crystal, symmetry, method, remark, result, experimental value
Ba5Nb2O10, Cmc21, DFT (r2SCAN), -, energy above the hull (EAH) 17 meV/atom; cohesive energy 6.12 eV/atom; ρ 5.88 g/cm3, -
YPd2Ge2, "I4/mmm, No. 139", DFT (r2SCAN), "metallic, and in good metals electrons carry most of the heat", "electronic thermal conductivity from the Wiedemann–Franz law at room temperature 36 W/(m·K); bulk-to-shear modulus ratio 3.10; longitudinal elastic wave velocity (vl) 4.65 km s⁻¹; shear sound velocity 2.21 km s⁻¹; Debye velocity 2.49 km s⁻¹; Debye temperature 282 K; κL,min 0.73 W/(m·K)", -
Sc11Ru4, "Fm-3m, No. 225", DFT (r2SCAN), "metallic, and in good metals electrons carry most of the heat", "bulk-to-shear modulus ratio 4.13; longitudinal elastic wave velocity (vl) 5.06 km s⁻¹; shear sound velocity 2.16 km s⁻¹; Debye velocity 2.45 km s⁻¹; Debye temperature 269 K; κL,min 0.71 W/(m·K)", -
Co4Al5Si, "C2/m, No. 12", DFT (r2SCAN), -, CIE L* 73; color coordinate a* 1; CIELAB yellow-blue coordinate b* 19; chroma in the CIE L*a*b* colour space 19, -
In11S16, "P-4m2, No. 115", DFT (r2SCAN), -, shear elastic modulus 18.5 GPa; E-modulus 49.8 GPa; ν 0.34; ρ 4.54 g/cm3; B 53.3 GPa; elastic anisotropy (universal index) 1.4, -
Ni2PtZn2, "C2/m, No. 12", DFT (r2SCAN), -, CIE L* 81; color coordinate a* 1; CIELAB yellow-blue coordinate b* 3; chroma in the CIE L*a*b* colour space 3, -
CuNb4Se8, "C2/m, No. 12", r2SCAN+rVV10, -, minimum copper–selenium bond distance d_min 2.52 Å; minimum niobium–selenium bond distance d_min 2.57 Å, -
Y2NiRh3Ge4, "P-4m2, No. 115", DFT (r2SCAN), -, mean Bader basin volume V_Bader of Y 15.4 Å3; mean Bader basin volume V_Bader of Ni 13.9 Å3; mean Bader basin volume V_Bader of Rh 18.8 Å3; mean Bader basin volume V_Bader of Ge 17.4 Å3, -
Cs2Mn(SO4)2·6H2O, P21/c, r2SCAN+U, -, average net Bader charge per Cs atom 0.92 e; average net Bader charge per Mn atom 1.62 e; average net Bader charge per H atom 0.64 e; average net Bader charge per S atom 4.06 e; average net Bader charge per O atom -1.38 e, -
NdAgAs2, Pnma, DFT (r2SCAN), -, interband imaginary permittivity ε″ at 3 eV 14; interband imaginary permittivity ε″ at 5 eV 8.8, -
La6PtTe2, "P-62m, No. 189", r2SCAN+rVV10, -, tellurium 5s occupation number per atom 1.6; mean energy of the filled tellurium 5s states measured from the Fermi level -12.09 eV; tellurium 5p occupation number per atom 4.2; mean energy of the filled tellurium 5p states measured from the Fermi level -3.97 eV, -
Nb4W2Ga3C3, "C2/c, No. 15", DFT (r2SCAN), -, gallium 4p occupation number per atom 2.2; mean energy of the filled gallium 4p states measured from the Fermi level -3.46 eV; carbon 2p occupation number per atom 3.2; mean energy of the filled carbon 2p states measured from the Fermi level -5.41 eV, -
La8GeAs5, "I-4, No. 82", r2SCAN+rVV10, -, lanthanum 5d occupation number per atom 2.1; lanthanum 4f occupation number per atom 0.2; mean energy of the filled lanthanum 4f states measured from the Fermi level -1.84 eV; germanium 4s occupation number per atom 1.3; mean energy of the filled germanium 4s states measured from the Fermi level -7.86 eV; germanium 4p occupation number per atom 2.9, -
Al2O3, "C2/m, No. 12", hybrid DFT (HSE06), -, theoretical lowest direct bandgap 6.58 eV; theoretical Eg (with SOC) 6.58 eV, "band gap 7.4 eV (θ); Al2O3 (sapphire, R-3c): band gap 9.0 eV"
MnCrTi3(PO4)6, "P1, No. 1", r2SCAN+U, -, site-projected magnetic moment of Mn 4.32 μB; site-projected magnetic moment of Cr 1.77 μB, -
SrTiIr2Al, "I-4m2, No. 119", DFT (r2SCAN), -, average interband contribution to Im(ε) in the 800–2500 nm range 29, -
AgCuAs2O6, "C2/c, No. 15", DFT (r2SCAN), -, silver electric field gradient (Vzz) 5.76 ×10²¹ V/m²; asymmetry parameter of the electric field gradient at Ag 0.97; copper electric field gradient (Vzz) -5.80 ×10²¹ V/m²; asymmetry parameter of the electric field gradient at Cu 0.10; modulus of the copper nuclear quadrupole coupling e²Qq/h 30.9 MHz; highest zero-field quadrupole resonance frequency of the Cu nuclei 15.5 MHz, -
ordered Rb0.5K1.5O, "P-4m2, No. 115", r2SCAN shifted to the HSE06 gap, -, refractive index extrapolated to infinite wavelength 1.72; clamped-ion dielectric permittivity ε(∞) 2.95; index of refraction at 589 nm 1.78; long-wavelength birefringence 0.001; birefringence at 589 nm 0.002; constringence 15, -
NiCoSe6, "P-1, No. 2", DFT (r2SCAN), -, minimum cobalt–selenium bond distance d_min 2.33 Å; shortest Se–Se distance 2.37 Å; minimum nickel–selenium bond distance d_min 2.39 Å, -
ScZrInAl, "P4mm, No. 99", DFT (r2SCAN), -, site-projected magnetic moment of Sc 0.34 μB, -
Ba2AgAu3Sn4, "P-4m2, No. 115", DFT (r2SCAN), -, unscreened Drude ħω_p 4.76 eV; lowest of the three principal unscreened plasma energies 3.74 eV; lowest plasmon frequency 11.09 eV; −Re(ε)/Im(ε) at a wavelength of 633 nm 0.26; total solar absorptance of an opaque surface 40 %; VLT (10 nm film) 35 %, -
LaZnSn2, "P4/nmm, No. 129", DFT (r2SCAN), -, bulk elastic modulus 59 GPa, -
CePt4P2, "Pnma, No. 62", DFT (r2SCAN), -, small-sphere absorption in water over the 400–700 nm range 15 μm²/μm³; small-sphere absorption in water over the 700–1350 nm range 5.6 μm²/μm³, -
CePt2In2, "P2_1/m, No. 11", DFT (r2SCAN), -, enthalpy of formation -0.91 eV/atom, -